Calculated properties

RPBE//rev-vdW-DF2 predicts that NH3(ads) on Ru(0001) with an initial EtCp coverage of 1.3 per nm² (1.59 nm² surface supercell) (remark: the same calculation in rev-vdW-DF2 missed its lab check on clean surfaces) has an adsorption energy E_ads (negative = bound) of -0.46 eV.
ωB97M-V/SMD//B3LYP-D4 with no outer waters and a literature proton hydration energy gives the dissociation step [WO(OH)2(H2O)3]⁺ = [WO(OH)3(H2O)2] + H⁺ (aqueous) (remark: this method missed its lab check; the method's mean absolute error on like measurements is 4.1 log units) a −log K_a at 25 °C of -2.3 and a standard reaction Gibbs energy at 25 °C of -12.9 kJ mol⁻¹.